Simulation summary

A Zn atom (bonded to 4 O; to 5 O without the defect; 2.25 Å from the defect) at interstitial H (charge -1; as a hydroxyl; nearest metals Zn at 2.2 Å, Zn at 2.4 Å, In at 2.5 Å, Zn at 2.7 Å and In at 2.7 Å) in amorphous In-Ga-Zn-O (In:Ga:Zn = 5:1:6) was studied in DFT-r2SCAN (remark: such values missed their lab check; a learned potential made the glass; it may ionize in a larger cell; metals trap two of the electrons, and in HSE06 such forms are almost never as stable as charge +1), where its ⁶⁷Zn quadrupolar coupling constant C_Q equals 21.3 MHz and its asymmetry parameter η of the electric field gradient tensor equals 0.81.
A Zn atom (bonded to 4 O; 3.49 Å from the defect) at interstitial H (charge -1; as H on metal; nearest metals Zn at 1.6 Å, Zn at 1.8 Å, Ga at 2.5 Å, Zn at 3.1 Å and In at 3.2 Å) in amorphous In-Ga-Zn-O (In:Ga:Zn = 1:3:6) was studied in DFT-r2SCAN (remark: such values missed their lab check; a learned potential made the glass; usually not the lowest form at this charge), where its ⁶⁷Zn quadrupolar coupling constant C_Q equals -14.1 MHz and its asymmetry parameter η of the electric field gradient tensor equals 0.67.
Within DFT-r2SCAN, a Zn atom (bonded to 4 O at 1.91 to 1.95 Å) in non-crystalline In-Zn oxide of metal composition In:Zn = 1:2 (undefected host, quenched structure no. 5) (remark: such values missed their lab check; a learned potential made the glass) is found to have a ⁶⁷Zn quadrupolar coupling constant C_Q of 12.2 MHz and an asymmetry parameter η of the electric field gradient tensor of 0.81.
Within HSE06 on r²SCAN geometries, a Zn atom (bonded to 4 O at 1.89 to 2.09 Å) in amorphous In-Ga-Zn-O (In:Ga:Zn = 3:1:1) (undefected host, quenched structure no. 7) (remark: such values missed their lab check; a learned potential made the glass) is found to have a ⁶⁷Zn quadrupolar coupling constant C_Q of 27.1 MHz.
A Zn atom (bonded to 4 O; 3.48 Å from the defect) at an O vacancy (charge 0; the missing O was bonded to 4 Zn; nearest metals Zn at 1.6 Å, Zn at 1.7 Å, Zn at 1.8 Å, Zn at 2.5 Å and In at 3.0 Å) in non-crystalline In-Zn oxide of metal composition In:Zn = 1:5 was studied in LAK on r²SCAN geometries (remark: such values missed their lab check; a learned potential made the glass; it may ionize in a larger cell; the sign means little, as η is near 1), where its ⁶⁷Zn quadrupolar coupling constant C_Q equals -17.2 MHz.
Within LAK on r²SCAN geometries, a Zn atom (bonded to 4 O; 3.65 Å from the defect) at interstitial H (charge -1; as H on metal; nearest metals Zn at 1.6 Å, Zn at 1.7 Å, Zn at 3.1 Å, Zn at 3.5 Å and Ga at 3.5 Å) in non-crystalline Ga-Zn oxide of metal composition Ga:Zn = 1:5 (remark: such values missed their lab check; a learned potential made the glass; usually not the lowest form at this charge; includes a lasting rearrangement of the glass) is found to have a ⁶⁷Zn quadrupolar coupling constant C_Q of 17.6 MHz.
A Zn atom (with a share of the trapped electrons; neighbours O at 2.06, 2.16, 2.17 and 2.26 Å; nearest metal Ga at 2.60 Å; 1.94 Å from the defect) at an O vacancy holding one H (charge -1; as H on metal; the missing O was bonded to 2 Ga and 1 Zn; nearest metals Ga at 1.4 Å, Zn at 1.9 Å, Ga at 2.3 Å, Ga at 3.0 Å and Zn at 3.4 Å) in a-InGaZnO4 was studied in DFT-r2SCAN (remark: such values missed their lab check; a learned potential made the glass; it may ionize in a larger cell; metals trap two of the electrons, and in HSE06 such forms are almost never as stable as charge +1), where its ⁶⁷Zn quadrupolar coupling constant C_Q equals -14.1 MHz and its asymmetry parameter η of the electric field gradient tensor equals 0.78.
Within HSE06 on r²SCAN geometries, a Zn atom (bonded to 4 O at 1.94 to 2.10 Å) in non-crystalline Ga-Zn oxide of metal composition Ga:Zn = 2:1 (undefected host, quenched structure no. 6) (remark: such values missed their lab check; a learned potential made the glass) is found to have a ⁶⁷Zn quadrupolar coupling constant C_Q of 21.2 MHz.
A Zn atom (bonded to 4 O; 2.33 Å from the defect) at interstitial H (charge -1; as a hydroxyl; nearest metals Zn at 2.3 Å, Zn at 2.4 Å, Ga at 2.6 Å, Zn at 2.8 Å and Ga at 3.1 Å) in amorphous In-Ga-Zn-O (In:Ga:Zn = 1:2:1) was studied in HSE06 on r²SCAN geometries (remark: such values missed their lab check; a learned potential made the glass; metals trap two of the electrons, and in HSE06 such forms are almost never as stable as charge +1), where its ⁶⁷Zn quadrupolar coupling constant C_Q equals 27.5 MHz.
A Zn atom (bonded to 4 O; 2.54 Å from the defect) at an O vacancy (charge 0; the missing O was bonded to 2 Ga and 1 Zn; nearest metals Ga at 1.2 Å, Ga at 1.6 Å, Zn at 2.5 Å, Ga at 3.1 Å and Ga at 3.3 Å) in amorphous Ga-Zn oxide (Ga:Zn = 5:1) was studied in LAK on r²SCAN geometries (remark: such values missed their lab check; a learned potential made the glass), where its ⁶⁷Zn quadrupolar coupling constant C_Q equals 36.6 MHz.
Within HSE06 on r²SCAN geometries, a Zn atom (bonded to 4 O at 1.93 to 1.97 Å) in non-crystalline Ga-Zn oxide of metal composition Ga:Zn = 1:1 (undefected host, quenched structure no. 6) (remark: such values missed their lab check; a learned potential made the glass) is found to have a ⁶⁷Zn quadrupolar coupling constant C_Q of 26.6 MHz.
Within DFT-r2SCAN, a Zn atom (bonded to 4 O at 1.97 to 2.19 Å) in amorphous In-Ga-Zn-O (In:Ga:Zn = 1:3:2) (undefected host, quenched structure no. 8) (remark: such values missed their lab check; a learned potential made the glass) is found to have a ⁶⁷Zn quadrupolar coupling constant C_Q of 24.8 MHz and an asymmetry parameter η of the electric field gradient tensor of 0.50.